Calculated properties

[r²SCAN+rVV10] Sb2I2F11 (#5): plasma frequency = 1.90 eV, rms Fermi velocity = 3.33 ×10⁵ m/s, resistivity times mean free path = 76.5 ×10⁻¹⁶ Ω m², lowest plasma frequency = 0.08 eV, highest plasma frequency = 3.28 eV, resistivity times mean free path along best axis = 25.9 ×10⁻¹⁶ Ω m²
[r²SCAN+rVV10] Cs2MgPu2Se6 (cesium magnesium plutonium selenide) (#12): sizes of spin moments (with spin-orbit coupling, Pu) = 3.97 μB, net spin moment (with spin-orbit coupling) = 7.75 μB per formula unit
[r2SCAN] tau-Ni23B6: states at the Fermi level per eV per atom of its element (Ni 3d) = 0.82, states at the Fermi level per eV per atom of its element (B 2p) = 0.15
[r2SCAN] Ni3Sb2Se2 (#12): states at the Fermi level = 0.32 per eV per atom
[r²SCAN+rVV10] C6H6CuN2O4 (#15): electron density of states mass = 18 m_e, effective density of conduction states at 300 K = 2e+21 per cm³, distance to the next conduction band of its spin = 0.00 eV, hole mass = 8.1 m_e, hole density of states mass = 5.3 m_e, effective density of valence states at 300 K = 3.1e+20 per cm³
[r2SCAN] AuScS2 (R-3m): elastic constant (C11) = 84.9 GPa, elastic constant (C12) = 34.1 GPa, elastic constant (C13) = 60.3 GPa, elastic constant (C33) = 261 GPa, elastic constant (C44) = 6.1 GPa, elastic constant (C14) = 2.9 GPa
[r2SCAN] La-Pt-In compound LaPt2In2 (#139): field gradient Vzz (La) = 15.6 ×10²¹ V/m², field gradient's asymmetry (La) = 0.00, quadrupole coupling size (La) = 77.7 MHz, highest NQR line (La) = 16.6 MHz, field gradient Vzz (In) = -4.66 ×10²¹ V/m², field gradient's asymmetry (In) = 0.00
[r2SCAN] Sr-Ca-Rh-Zn compound SrCaRh2Zn (#44): states at the Fermi level per eV per atom of its element (Sr 4d) = 0.25, states at the Fermi level per eV per atom of its element (Ca 3d) = 0.18, states at the Fermi level per eV per atom of its element (Rh 4d) = 0.45, states at the Fermi level per eV per atom of its element (Zn 3d) = 0.015